DFT results

corundum (Al$_{2}$O$_{3}$), (V$_{O}$–Y$_{Al}$) defect complex, charge +1, spin 1/2, about C1 symmetry, nucleus: Al with 5 O at 1.79 to 1.98 Å, 2.94 Å from the atom with the most spin by HSE06 (remark: the isotropic part lacks core polarization) -> principal ²⁷Al hyperfine coupling of smallest magnitude 39.8 MHz, ²⁷Al principal hyperfine constant A$_{ii}$ (middle in magnitude) 40.0 MHz, largest-magnitude principal value of the ²⁷Al hyperfine tensor 64.4 MHz
AlN, Ag$_{Al}$, charge 0, spin 1, about C1 symmetry, nucleus: Al with 4 N at 1.87 to 1.89 Å, 1.87 Å from the atom with the most spin, the lower in axial coupling's size of 2 such by HSE06 (remark: the isotropic part lacks core polarization) -> principal ²⁷Al hyperfine coupling of smallest magnitude -8.69 MHz, ²⁷Al principal hyperfine constant A$_{ii}$ (middle in magnitude) -9.34 MHz, largest-magnitude principal value of the ²⁷Al hyperfine tensor -9.68 MHz